First-principles data

We ran rev-vdW-DF2 on the band of the antisymmetric deformation of SiH3 bonded to C (mixed with the umbrella of SiH3 bonded to C; 2 modes per cell) at the reacting site after the step SiH4(g) → SiH3* + H* (at the two atoms of one dimer (bare Si and bare C)) on Si(001)-2×1 surface without adsorbates (2.4 nm² cell) (remark: the product may have lower forms) and found that its harmonic freq. (intensity-weighted avg.) is 1883 1/cm.
When the band of the bend of OH bonded to Si (mixed with the Si-O stretch of OH bonded to Si; motion of the slab's own bonds; the lower in wavenumber of 2 such; one mode per cell) at the reacting site before the step O-H* + SiPh(OMe)3 → O-SiPh(OMe)2* + MeOH on a-SiO2 (4.1 OH/nm²) (1.5 nm² cell) is calculated with rev-vdW-DF2 (remark: such values missed their lab check in r2SCAN+rVV10; one small patch, and a learned potential made the glass; less sure, as it couples to atoms that were held), the harmonic frequency is 817 1/cm.